We ran G0W0+BSE on BaSb2O4 (R-3m) and found that its binding energy of the lowest direct exciton is 0.563 eV, its energy of the lowest bright exciton is 3.003 eV and its refractive index at 589 nm with excitons is 2.509.
We ran G0W0+BSE on CsLiTeBr6 (P312) and found that its binding energy of the lowest direct exciton is 1.171 eV, its energy of the lowest bright exciton is 3.629 eV and its refractive index at 589 nm with excitons is 2.032.
We ran HSE06+BSE on BaSrF4 (P4/nmm) (2 + 2 superlattice) and found that its binding energy of the lowest direct exciton is 1.356 eV, its energy of the lowest bright exciton is 7.465 eV and its refractive index at 589 nm with excitons is 1.581.
We ran HSE06+BSE on Cs2RbKF4 (P2/m) and found that its binding energy of the lowest direct exciton is 1.313 eV, its energy of the lowest bright exciton is 6.112 eV and its refractive index at 589 nm with excitons is 1.576.
We ran HSE06+BSE on HfGeO4 (I41/a) and found that its binding energy of the lowest direct exciton is 0.442 eV, its energy of the lowest bright exciton is 5.883 eV and its refractive index at 589 nm with excitons is 2.107.
We ran HSE06+BSE on r-BN (R3m) (at 3 GPa) and found that its binding energy of the lowest direct exciton is 0.758 eV, its energy of the lowest bright exciton is 5.285 eV and its refractive index at 589 nm with excitons is 2.247. Experiment gives BN (hexagonal, P63/mmc) at ambient pressure an exciton binding energy of 130 meV. Experiment gives BN (phase not stated) at ambient pressure a refractive index of 2.1.
We ran HSE06+BSE on Ta2O5 (C2/m) and found that its binding energy of the lowest direct exciton is 0.750 eV, its energy of the lowest bright exciton is 4.147 eV and its refractive index at 589 nm with excitons is 2.071. Experimentally, Ta2O5 (phase not stated) has a refractive index of 2.24 (single crystal, at 514.5 nm).
We ran HSE06+BSE on Al2SeSBr2 (P-1) and found that its binding energy of the lowest direct exciton is 0.692 eV and its refractive index at 589 nm with excitons is 2.121.
We ran HSE06+BSE on LiAgB2O4 (I-4) and found that its binding energy of the lowest direct exciton is 1.034 eV, its energy of the lowest bright exciton is 4.177 eV and its refractive index at 589 nm with excitons is 1.849.
We ran HSE06+BSE on ScVO4 (Cmcm) and found that its binding energy of the lowest direct exciton is 0.968 eV, its energy of the lowest bright exciton is 3.822 eV and its refractive index at 589 nm with excitons is 2.190.
When TlTaF6 (Fm-3m) is calculated with HSE06+BSE (remark: doubtful: the reference from which the result counts may be unsound), the binding energy of the lowest direct exciton is 2.917 eV.
We ran HSE06+BSE on tetragonal SrC2 (I4/mmm) and found that its binding energy of the lowest direct exciton is 0.752 eV and its refractive index at 589 nm with excitons is 1.998.